{"compound": "LaTc3Si2", "space_group": "P6/mmm", "method": "r2SCAN", "shear modulus [GPa]": 51, "Young's modulus [GPa]": 139}
{"compound": "orthorhombic BaYCuS3", "space_group": "No. 63", "method": "r²SCAN+rVV10", "shear modulus [GPa]": 34, "Young's modulus [GPa]": 87}
{"compound": "cubic Pd3TlH", "space_group": "No. 221", "method": "r2SCAN", "shear modulus [GPa]": 51, "Young's modulus [GPa]": 137}
{"compound": "CrB-type ThCo", "method": "r2SCAN", "shear modulus [GPa]": 23, "Young's modulus [GPa]": 63}
{"compound": "cubic ScAg2Ga", "space_group": "No. 225", "method": "r2SCAN", "shear modulus [GPa]": 20, "Young's modulus [GPa]": 55}
{"compound": "Li3Nd2LuSe2S4", "space_group": "P-3m1", "method": "r2SCAN", "shear modulus [GPa]": 26, "Young's modulus [GPa]": 66}
{"compound": "hexagonal CaCuP", "space_group": "No. 194", "method": "r2SCAN", "shear modulus [GPa]": 57, "Young's modulus [GPa]": 139}
{"compound": "Li3CaF5", "space_group": "Immm", "method": "r2SCAN", "shear modulus [GPa]": 32, "Young's modulus [GPa]": 85}